We ran hybrid DFT (HSE06) on CaGa2TeO6 (space group C2/c) and found that its electronic permittivity is 3.65, its refractive index is 1.91, its birefringence is 0.128, its reflectance below the gap is 0.098 and its electronic polarisability is 15.1 Å³ per formula unit.
Experiment gives Si (Fd-3m) a refractive index of 3.42 (mid-infrared). Experiment gives Si (phase not stated) an electronic permittivity of 12 (optical dielectric constant). When Si (space group C2/m) is calculated with hybrid DFT (HSE06), the electronic permittivity is 11.3, the refractive index is 3.36, the birefringence is 0.159, the reflectance below the gap is 0.292 and the electronic polarisability is 3.87 Å³ per formula unit.
We ran r²SCAN and r²SCAN+rVV10 on Ga2TeSe4 (space group I4/m, #87) and found that its electronic permittivity is 9.12, its ionic permittivity is 9.04, its refractive index is 3.02, its birefringence is 0.504, its reflectance below the gap is 0.253 and its electronic polarisability is 31.5 Å³ per formula unit.
When Tl2PbMo2O8 (space group R-3m, #166) is calculated with hybrid DFT (HSE06), the electronic permittivity is 4.14, the refractive index is 2.03, the birefringence is 0.057, the reflectance below the gap is 0.116 and the electronic polarisability is 27.9 Å³ per formula unit.